Computed values

Compound & Symmetry & System & Functional & (0001) out-of-plane strain [%] \\
\hline
ordered GaTe$_{0.25}$Se$_{0.25}$S$_{0.5}$ & P3m1, #156 & +0.8% (0001) biaxial strain & PBE+D3(BJ) & -0.479 \\